Calculated properties

compound	space group	case	method	remark	result
Si	Fd-3m, #227	ordered alloy with C on 1 of 16 Si sites, neutral Si15C supercell, space group F-43m, uniaxial tension along [111], all other stress components relaxed	HSE06 on r²SCAN geometries	not checked against measurements; a rough estimate, from a coarse k-mesh; the structure may change to another form before the highest stress; earlier instabilities weren't tested	estimated ideal tensile strength σ_ideal at the r2SCAN peak-stress strain 18.3 GPa
C	Fd-3m, #227	uniaxial tension along [100] superimposed on a constant hydrostatic pressure of 8 GPa, other stress components relaxed, stress and strain relative to the hydrostatic state	PBEsol	not checked against measurements	ideal tensile strength (ITS, first local maximum in true stress) 230.7 GPa; critical engineering strain ε_c at peak tensile stress 37.5 %
Zr substituting for Ni at the Σ9 (221)[1-10] symmetric tilt grain boundary in CsCl-type NiAl	-	one Zr atom per 0.25 nm² of boundary, pulled along its normal at 0 K with the lateral lattice held, 56-site bicrystal 4.0 Å across at its narrowest with boundaries 14 Å apart	r2SCAN	not checked against measurements; a lower structure of the boundary may exist; usually a few % past an instability	ideal tensile strength σ_max (peak normal stress) 15.9 GPa
N4 Si3	P6_3/m, #176	isostructural with β-Si3N4, [0001] tensile strain under uniaxial stress conditions	PBEsol	the same calculation in r2SCAN missed its lab check	ideal tensile strength (ITS, first local maximum in true stress) 52.2 GPa
Ga1 N1	P6_3mc, #186	ordered alloy with In on 1 of 2 Ga sites, B4 parent lattice, cell formula GaInN2, cell symmetry P3m1, total charge 0, complete (0001) planes of In, [0001] tensile test under uniaxial stress conditions	RPBE	not checked against measurements; earlier instabilities weren't tested	ideal tensile strength (ITS, first local maximum in true stress) 22.5 GPa; critical engineering strain ε_c at peak tensile stress 13.8 %; solute-induced relative change in the host's ideal strength in tension -13.7 %
In1 Sb1	F-43m, #216	under [100] uniaxial tensile stress	PBEsol	the same calculation in r2SCAN missed its lab check	ideal tensile strength (ITS, first local maximum in true stress) 9.01 GPa
Al2 O3	R-3c, #167	corundum phase, under uniaxial tensile stress in the [2-1-13] direction	RPBE	the same calculation in r2SCAN missed its lab check	ideal tensile strength (ITS, first local maximum in true stress) 20.3 GPa
a perfect crystal of fcc Cu	-	pulled normal to (210) at 0 K with the lateral lattice held and no shear, in its smallest cell, which allows no slip	r2SCAN	not checked against measurements	ideal tensile strength σ_max (peak normal stress) 22.7 GPa
Σ7 (321)[-111] symmetric tilt grain boundary in fcc Al	-	uniaxial tensile strain along the GB normal, no Poisson contraction, 0 K, 52-site bicrystal, narrowest width 4.9 Å, GB separation 14 Å, cutoff energy 450 eV	PBEsol	not checked against measurements; usually a few % past an instability	ideal tensile strength σ_max (peak normal stress) 9.6 GPa
Ir	Fm-3m, #225	uniaxial tension along [111] superimposed on a constant hydrostatic pressure of 8 GPa, other stress components relaxed, stress and strain relative to the hydrostatic state	RPBE	not checked against measurements; in r2SCAN an instability sets in before the peak	ideal tensile strength (ITS, first local maximum in true stress) 50.4 GPa; critical engineering strain ε_c at peak tensile stress 17.5 %
Ni1 Si1	Pnma, #62	MnP-type phase, cell edges b < a < c, stretched along [110] with zero transverse and shear stresses	r2SCAN	this method missed its lab check; the structure may change to another form before the highest stress; not well converged with the k-mesh, so an early peak may not be real	ideal tensile strength (ITS, first local maximum in true stress) 20.2 GPa; theoretical strength as a fraction of the modulus of elasticity E 0.065
Ge1 Te1	R3m, #160	polar rhombohedral structure, in tension along [10-10], other stresses relaxed	RPBE	the same calculation in r2SCAN missed its lab check; the functionals may not fail in the same way; the crystal gives way abruptly	ideal tensile strength (ITS, first local maximum in true stress) 1.00 GPa
Pd	Fm-3m, #225	under [110] uniaxial tensile stress	r2SCAN	this method missed its lab check; a lower, probably false magnetic state was set aside; run without spin, though a magnetic state lies lower at the highest stress	ideal tensile strength (ITS, first local maximum in true stress) 3.80 GPa; theoretical strength as a fraction of the modulus of elasticity E 0.032
Li1 O3 Ta1	R3c, #161	structure type LiNbO3, tensile axis ∥ [2-1-10], other σ_ij = 0	PBEsol	the same calculation in r2SCAN missed its lab check	ideal tensile strength (ITS, first local maximum in true stress) 12.1 GPa
Ba1 O3 Ti1	P4mm, #99	tetragonal perovskite structure, in tension along [110], other stresses relaxed	PBEsol	the same calculation in r2SCAN missed its lab check; in r2SCAN the structure is unstable, or nearly so, even before it's strained; another distortion may set in much earlier; earlier instabilities weren't tested	ideal tensile strength (ITS, first local maximum in true stress) 49.9 GPa
Hf1 O2	P2_1/c, #14	baddeleyite, a < b < c, β = 100°, uniaxial tensile stress along [10-1]	HSE06 on r²SCAN geometries	the same calculation in r2SCAN missed its lab check; the functionals may not fail in the same way	estimated ideal tensile strength σ_ideal at the r2SCAN peak-stress strain 17.3 GPa
B1 N1	P6_3/mmc, #194	layered hexagonal structure, in tension along [0001], other stresses relaxed	optB88-vdW	the same calculation in r2SCAN+rVV10 missed its lab check	ideal tensile strength (ITS, first local maximum in true stress) 2.26 GPa
W	Im-3m, #229	uniaxial tension along [111] superimposed on a constant hydrostatic pressure of 8 GPa, other stress components relaxed, stress and strain relative to the hydrostatic state	PBEsol	not checked against measurements	ideal tensile strength (ITS, first local maximum in true stress) 45.5 GPa; critical engineering strain ε_c at peak tensile stress 25 %
As1 Ga1	F-43m, #216	ordered alloy with Si on 1 of 8 As sites, neutral Ga8As7Si supercell, space group F-43m, uniaxial tension along [111], all other stress components relaxed	HSE06 on r²SCAN geometries	not checked against measurements; a rough estimate, from a coarse k-mesh; earlier instabilities weren't tested	estimated ideal tensile strength σ_ideal at the r2SCAN peak-stress strain 13.7 GPa
SrTiO3	Pm-3m	cubic perovskite structure, in tension along [110], other stresses relaxed	r2SCAN	this method missed its lab check; in r2SCAN the structure is unstable, or nearly so, even before it's strained; run without spin, though a magnetic state lies lower at the highest stress; earlier instabilities weren't tested	ideal tensile strength (ITS, first local maximum in true stress) 56.9 GPa
Al1 N1	P6_3mc, #186	ordered alloy with In on 1 of 8 Al sites, wurtzite-type, uncharged Al7InN8 cell in space group P3m1, [0001] tensile loading with all other stresses relaxed to zero	r2SCAN	not checked against measurements; earlier instabilities weren't tested	ideal tensile strength (ITS, first local maximum in true stress) 36.6 GPa; critical engineering strain ε_c at peak tensile stress 14 %; solute-induced relative change in the host's ideal strength in tension -14.3 %
RuAl	Pm-3m	under a constant hydrostatic pressure of 4 GPa, in tension along [100], other stresses relaxed, stress and strain counted from the hydrostatic state	r2SCAN	not checked against measurements	ideal tensile strength (ITS, first local maximum in true stress) 27.9 GPa; critical engineering strain ε_c at peak tensile stress 16.4 %
Pt2 Si1	I4/mmm, #139	under [110] uniaxial tensile stress	PBEsol	the same calculation in r2SCAN missed its lab check	ideal tensile strength (ITS, first local maximum in true stress) 5.88 GPa
Fe	Im-3m, #229	under [100] uniaxial tensile stress	r2SCAN	the same calculation in PBEsol missed its lab check; functionals differ widely for this metal	ideal tensile strength (ITS, first local maximum in true stress) 8.95 GPa
N1 Ti1	Fm-3m, #225	under [110] uniaxial tensile stress	RPBE	the same calculation in r2SCAN missed its lab check; in r2SCAN an instability sets in before the peak	ideal tensile strength (ITS, first local maximum in true stress) 48.1 GPa
BAs	F-43m	in tension along [100], other stresses relaxed	RPBE	the same calculation in r2SCAN missed its lab check	ideal tensile strength (ITS, first local maximum in true stress) 45.5 GPa
SiC	P63mc	4H polytype, in tension along [0001], other stresses relaxed	PBEsol	the same calculation in r2SCAN missed its lab check	ideal tensile strength (ITS, first local maximum in true stress) 48.2 GPa
N1 Ta1	P-6m2, #187	isostructural with WC, tensile axis [0001], superposed isotropic pressure held at 4 GPa, remaining stresses relaxed, stress and strain with respect to the hydrostatically compressed crystal	PBEsol	not checked against measurements; in r2SCAN an instability sets in before the peak	ideal tensile strength (ITS, first local maximum in true stress) 123.4 GPa; critical engineering strain ε_c at peak tensile stress 32.5 %
Ru	P6_3/mmc, #194	uniaxial tension along [0001] superimposed on a constant hydrostatic pressure of 4 GPa, other stress components relaxed, stress and strain relative to the hydrostatic state	PBEsol	not checked against measurements; in r2SCAN an instability sets in before the peak	ideal tensile strength (ITS, first local maximum in true stress) 57.8 GPa; critical engineering strain ε_c at peak tensile stress 17.5 %
Ga in place of Ag at a Σ5 symmetric tilt grain boundary in FCC Ag (boundary plane (310), tilt axis [001])	-	0.27 nm² of boundary per Ga atom, tensile test along the boundary normal at T = 0 K, in-plane lattice constants held fixed, 40-site bicrystal, shortest in-plane dimension 4.1 Å, boundary separation 13 Å	r2SCAN	not checked against measurements; usually a few % past an instability	ideal tensile strength σ_max (peak normal stress) 9.9 GPa
a perfect crystal of bcc Mo	-	pulled normal to (310) at 0 K with the lateral lattice held and no shear, in its smallest cell, which allows no slip	r2SCAN	not checked against measurements	ideal tensile strength σ_max (peak normal stress) 42.4 GPa
Ge	Fd-3m	under a constant hydrostatic pressure of 4 GPa, in tension along [100], other stresses relaxed, stress and strain counted from the hydrostatic state	HSE06 on r²SCAN geometries	not checked against measurements; a rough estimate, from a coarse k-mesh	estimated ideal tensile strength σ_ideal at the r2SCAN peak-stress strain 22.5 GPa